DFT results

According to DFT-r2SCAN, tetragonal Ga₂MgSc [P4/mmm] has an Im ε_inter at ħω = 3 eV of 12 and an Im ε_inter at ħω = 5 eV of 11.
According to DFT-r2SCAN, Pd7GaGe2 [I4/mmm] has an Im ε_inter at ħω = 3 eV of 10 and an Im ε_inter at ħω = 5 eV of 6.0.
At the DFT-r2SCAN level, orthorhombic RhTiSi₂ [Pnma] shows an Im ε_inter at ħω = 0.5 eV of 39, an Im ε_inter at ħω = 0.75 eV of 28, an Im ε_inter at ħω = 1 eV of 19, an Im ε_inter at ħω = 1.25 eV of 17, an Im ε_inter at ħω = 1.5 eV of 17 and an Im ε_inter at ħω = 2 eV of 30.
At the DFT-r2SCAN level, tetragonal RhSrBN [P4/nmm] shows an Im ε_inter at ħω = 3 eV of 6.9 and an Im ε_inter at ħω = 5 eV of 4.3.
According to DFT-r2SCAN, monoclinic Al₄Ga₂La₃ [C2/m] has an Im ε_inter at ħω = 0.5 eV of 13, an Im ε_inter at ħω = 0.75 eV of 12, an Im ε_inter at ħω = 1 eV of 15, an Im ε_inter at ħω = 1.25 eV of 21, an Im ε_inter at ħω = 1.5 eV of 20 and an Im ε_inter at ħω = 2 eV of 16.
According to DFT-r2SCAN, monoclinic NiSc₂Si [P2₁/m] has an Im ε_inter at ħω = 3 eV of 10 and an Im ε_inter at ħω = 5 eV of 7.9.
According to DFT-r2SCAN, Ti2MoB2 [P4/mbm] has an Im ε_inter at ħω = 0.5 eV of 39, an Im ε_inter at ħω = 0.75 eV of 32, an Im ε_inter at ħω = 1 eV of 28, an Im ε_inter at ħω = 1.25 eV of 28, an Im ε_inter at ħω = 1.5 eV of 23 and an Im ε_inter at ħω = 2 eV of 17.
According to DFT-r2SCAN, cubic Sn₃RuLa [Pm3̄n] has an Im ε_inter at ħω = 3 eV of 16 and an Im ε_inter at ħω = 5 eV of 9.3.
According to DFT-r2SCAN, Sc4NiCu2Ga [R-3m] has an Im ε_inter at ħω = 0.5 eV of 58, an Im ε_inter at ħω = 0.75 eV of 29, an Im ε_inter at ħω = 1 eV of 16, an Im ε_inter at ħω = 1.25 eV of 11, an Im ε_inter at ħω = 1.5 eV of 8.8 and an Im ε_inter at ħω = 2 eV of 10.
According to DFT-r2SCAN, rhombohedral ZnAu₂RhSc₄ [R3̄m] has an Im ε_inter at ħω = 3 eV of 9.2 and an Im ε_inter at ħω = 5 eV of 8.4.
At the DFT-r2SCAN level, rhombohedral Al₆AuLa₂Ge₄ [R3̄m] shows an Im ε_inter at ħω = 0.5 eV of 13, an Im ε_inter at ħω = 0.75 eV of 21, an Im ε_inter at ħω = 1 eV of 16, an Im ε_inter at ħω = 1.25 eV of 11, an Im ε_inter at ħω = 1.5 eV of 12 and an Im ε_inter at ħω = 2 eV of 18.
At the DFT-r2SCAN level, tetragonal Ga₆Yb [P4/nbm] shows an Im ε_inter at ħω = 0.5 eV of 59, an Im ε_inter at ħω = 0.75 eV of 36, an Im ε_inter at ħω = 1 eV of 24, an Im ε_inter at ħω = 1.25 eV of 32, an Im ε_inter at ħω = 1.5 eV of 37 and an Im ε_inter at ħω = 2 eV of 35.